DFT results

| Crystal | Symmetry | Case | Theory | Result |
|---|---|---|---|---|
| La5Ni6In11 | Cmmm, orthorhombic | (100) surface, top layer In, then 2 La | DFT-r2SCAN | outward displacement of the outermost In atoms relative to the slab centre -0.26 Å |
| KAgF4 | I4/mcm, tetragonal | (112) surface, top layer F, then 2 F | DFT-r2SCAN | outward displacement of the outermost F atoms relative to the slab centre -0.12 Å |
| Bi3InS6 | Cmc21, orthorhombic | (010) surface, top layer 2 S, then S and 3 Bi | r2SCAN+rVV10 | outward displacement of the outermost S atoms relative to the slab centre 0.22 Å |
| Ca2AuSi2 | C2/m, monoclinic | (010) surface, top layer Ca2AuSi2, then Ca2AuSi2 | DFT-r2SCAN | outward displacement of the outermost Au atoms relative to the slab centre -0.25 Å; outward displacement of the outermost Si atoms relative to the slab centre 0.01 Å |
| LiPrO2 | P21/c, monoclinic | (001) surface, top layer O, then LiPrO | DFT-r2SCAN | outward displacement of the outermost O atoms relative to the slab centre -0.26 Å |
| Mg2CdO3 | P-3m1, trigonal | (10-11) surface, top layer half a layer of Cd, then O | DFT-r2SCAN | outward displacement of the outermost Cd atoms relative to the slab centre 0.18 Å |
| B2 RuSi | - | (111) surface, top layer half a layer of Ru, then Si | DFT-r2SCAN | outward displacement of the outermost Ru atoms relative to the slab centre -0.27 Å |
| BaSi2O2N2 | Pbcn, orthorhombic | (010) surface, top layer N, then Si | DFT-r2SCAN | outward displacement of the outermost N atoms relative to the slab centre -0.03 Å |
| YScO3 | R-3, rhombohedral | (01-12) surface, top layer O, then O and Y | DFT-r2SCAN | outward displacement of the outermost O atoms relative to the slab centre -0.12 Å |
| CsCl-type LaIn | - | (110) surface, top layer LaIn, then LaIn | DFT-r2SCAN | outward displacement of the outermost In atoms relative to the slab centre -0.13 Å; outward displacement of the outermost La atoms relative to the slab centre 0.17 Å |
| LaYPt2Ga2 | P-3m1, trigonal | (10-10) surface, top layer half a layer of LaY, then PtGa | DFT-r2SCAN | outward displacement of the outermost Y atoms relative to the slab centre -0.75 Å; outward displacement of the outermost La atoms relative to the slab centre -0.55 Å |
| Ti5RhSb2 | I4/mcm | (101) surface, ending in Ti over Sb | DFT-r2SCAN | outward displacement of the outermost Ti atoms relative to the slab centre -0.39 Å |
| CoTe2 | P-3m1 | (01-13) surface, ending in Te over Co | r2SCAN+rVV10 | outward displacement of the outermost Te atoms relative to the slab centre 0.02 Å |
| La4MnOS6 | P63mc, hexagonal | (11-20) surface, top layer S, then LaS and La2MnOS2 | DFT-r2SCAN | outward displacement of the outermost S atoms relative to the slab centre -0.29 Å |
| Ca2Nb2O7 | P21 | (100) surface, ending in half a plane of O over Nb | DFT-r2SCAN | outward displacement of the outermost O atoms relative to the slab centre 0.20 Å |
| BiFeO4 | I41md, tetragonal | (100) surface, top layer O, then BiFeO2 | DFT-r2SCAN | outward displacement of the outermost O atoms relative to the slab centre -0.10 Å |